Computed values

r2SCAN ΔSCF on r2SCAN+rVV10 geometries gives a surface Ga atom (bonded to 3 O, and to C of the adsorbate; 0.1 Å above the adsorbate-free surface's top heavy atom) beside reacted GaMe3 (split into C2H6Ga (on O) and CH3 (on Ga)) on β-Ga2O3 (010) surface without adsorbates (coverage 0.73 per nm²) (remark: its lab check passed, but had no case like this; the surface is metastable, as it has a lower form; other products may be lower) a Ga 2p3/2 binding energy shift relative to the substrate peak of -0.47 eV, a Ga 2p3/2 CLS in the initial-state approximation, relative to the substrate peak of -0.34 eV and a relaxation contribution to the Ga 2p3/2 chemical shift with respect to the substrate peak of -0.13 eV.

HSE06 ΔSCF on r2SCAN+rVV10 geometries gives a surface Ga atom (bonded to 3 O, and to N of the adsorbate; 1.0 Å below the adsorbate-free surface's top heavy atom) beside the adsorbed product of the step O-Ta(NMe2)4* + H2O → O-Ta(NMe2)3(OH)* + HNMe2 (earlier: Ta(NMe2)5 binds at O-H and loses NMe2 as HNMe2) on amorphous InGaZnO4 bearing 6.9 OH groups per square nanometer (coverage 0.86 per nm²) (remark: its lab check passed, but had no case like this; one small patch, and a learned potential made the glass; the surface is metastable, as it has a lower form; the product may have lower forms) a Ga 2p3/2 binding energy shift relative to the substrate peak of 0.22 eV.